HSE06 run on alpha-alumina in R-3c, No. 167, complex of a Zn-for-Al substitution and the H interstitial (Zn(Al)–H(i)), most stable configuration of each charge state (remark: the supercell may bias an open shell's anisotropy; not checked against measurements) finished: dΔE_f/dε for (001) in-plane biaxial strain (positive in tension), q = +2, ε_F = 0 at the VBM = -144 meV/%, strain derivative of the defect formation energy for uniaxial stress along [100] (tensile strain positive), charge state +2, E_F at the VBM, minimum over defect orientations = -67 meV/%, max. dE_f/dε over orientations (uniaxial stress ∥ [100], tensile ε > 0, q = +2, E_F = E_VBM) = -42 meV/%
DD-r2SCAN run on β-Si3N4 in P63/m, Hf on Si's site next to Si on N's site, in its lowest form at each charge (remark: the supercell may bias an open shell's anisotropy; not checked against measurements) finished: dΔE_f/dε for (001) in-plane biaxial strain (positive in tension), q = -2, ε_F = 0 at the VBM = -417 meV/%, strain derivative of the defect formation energy for uniaxial stress along [100] (tensile strain positive), charge state -2, E_F at the VBM, minimum over defect orientations = -207 meV/%, max. dE_f/dε over orientations (uniaxial stress ∥ [100], tensile ε > 0, q = -2, E_F = E_VBM) = 24 meV/%
HSE06 run on Si2N2O in Cmc21, Al on Si's site next to N on O's site, in its lowest form at each charge (remark: the supercell may bias an open shell's anisotropy; not checked against measurements) finished: dE_f/dε for biaxial strain in the (001) plane, tension positive, q = 0 = -157 meV/%, formation energy change per unit tensile strain under [100] uniaxial stress, defect charge 0 = -49 meV/%
DD-r2SCAN run on m-hafnium oxide, complex of a Ti-for-Hf substitution and an Y-for-Hf substitution (TiHf–YHf), most stable configuration of each charge state (remark: the pair may not be bound; the supercell may bias an open shell's anisotropy; not checked against measurements) finished: dΔE_f/dε for (001) in-plane biaxial strain (positive in tension), q = -2, ε_F = 0 at the VBM = -144 meV/%, ∂E_form/∂ε for [100] uniaxial loading with free lateral relaxation, tensile strain positive, charge -2, Fermi energy at the VBM = -118 meV/%
DD-r2SCAN run on monoclinic gallium oxide, complex of a Ti-for-Ga substitution and a missing Ga atom (TiGa–VGa), most stable configuration of each charge state (remark: the supercell may bias an open shell's anisotropy; not checked against measurements) finished: dE_f/dε for biaxial strain in the (001) plane, tension positive, q = 0 = 158 meV/%, formation energy change per unit tensile strain under [100] uniaxial stress, defect charge 0 = 7 meV/%
r²SCAN run on rutile tin dioxide, complex of a Nb-for-Sn substitution and a missing Sn atom (NbSn–VSn), most stable configuration of each charge state (remark: the supercell may bias an open shell's anisotropy; not checked against measurements) finished: dΔE_f/dε for (001) in-plane biaxial strain (positive in tension), q = -2, ε_F = 0 at the VBM = -170 meV/%, strain derivative of the defect formation energy for uniaxial stress along [100] (tensile strain positive), charge state -2, E_F at the VBM, minimum over defect orientations = -44 meV/%, max. dE_f/dε over orientations (uniaxial stress ∥ [100], tensile ε > 0, q = -2, E_F = E_VBM) = -24 meV/%
HSE06 run on HZO (HfZrO4) in Pc, No. 7, complex of a La-for-Zr substitution and a W-for-Hf substitution (LaZr–WHf), ordered alloy, ground-state structure in each charge state (remark: the supercell may bias an open shell's anisotropy; not checked against measurements) finished: dΔE_f/dε for (001) in-plane biaxial strain (positive in tension), q = -1, ε_F = 0 at the VBM = -191 meV/%, ∂E_form/∂ε for [100] uniaxial loading with free lateral relaxation, tensile strain positive, charge -1, Fermi energy at the VBM = -28 meV/%
HSE06 run on alpha-quartz silica, complex of a N-for-O substitution and a Zr-for-Si substitution (NO–ZrSi), most stable configuration of each charge state (remark: the supercell may bias an open shell's anisotropy; depends on the cell's size; not checked against measurements) finished: dΔE_f/dε for (001) in-plane biaxial strain (positive in tension), q = +2, ε_F = 0 at the VBM = -45 meV/%, strain derivative of the defect formation energy for uniaxial stress along [100] (tensile strain positive), charge state +2, E_F at the VBM, minimum over defect orientations = -103 meV/%, max. dE_f/dε over orientations (uniaxial stress ∥ [100], tensile ε > 0, q = +2, E_F = E_VBM) = 79 meV/%
DD-r2SCAN run on MgO in Fm-3m, Ti on Mg's site next to interstitial H, in its lowest form at each charge (remark: the supercell may bias an open shell's anisotropy; not checked against measurements) finished: lowest (most negative or least positive) strain derivative of the formation energy among defect orientations, (001) biaxial tension, q = 0 = -129 meV/%, maximum dE_f/dε over defect orientations for biaxial tensile strain in the (001) plane, charge state 0 = -129 meV/%, rate of change of the formation energy with uniaxial-stress tensile strain along [110], q = 0, lowest value over orientations = -69 meV/%, strain derivative of the defect formation energy for uniaxial stress along [110] (tensile strain positive), charge state 0, maximum over defect orientations = -51 meV/%
r²SCAN run on A-lanthanum oxide, complex of a Hf-for-La substitution and a N-for-O substitution (HfLa–NO), most stable configuration of each charge state (remark: the supercell may bias an open shell's anisotropy; not checked against measurements) finished: dΔE_f/dε for (001) in-plane biaxial strain (positive in tension), q = +3, ε_F = 0 at the VBM = 61 meV/%, strain derivative of the defect formation energy for uniaxial stress along [100] (tensile strain positive), charge state +3, E_F at the VBM, minimum over defect orientations = -7 meV/%, max. dE_f/dε over orientations (uniaxial stress ∥ [100], tensile ε > 0, q = +3, E_F = E_VBM) = 30 meV/%
DD-r2SCAN run on bixbyite yttrium oxide, complex of a F-for-O substitution and a Zr-for-Y substitution (FO–ZrY), most stable configuration of each charge state (remark: the supercell may bias an open shell's anisotropy; not checked against measurements) finished: biaxial strain coefficient of the defect formation energy ((001) plane, tensile positive), lowest value over all orientations, charge state -1, Fermi energy at the valence-band edge = -58 meV/%, maximum dE_f/dε over defect orientations for biaxial tensile strain in the (001) plane, q = -1, E_F at the VBM = -18 meV/%, strain derivative of the defect formation energy for uniaxial stress along [110] (tensile strain positive), charge state -1, E_F at the VBM, minimum over defect orientations = -46 meV/%, max. dE_f/dε over orientations (uniaxial stress ∥ [110], tensile ε > 0, q = -1, E_F = E_VBM) = 22 meV/%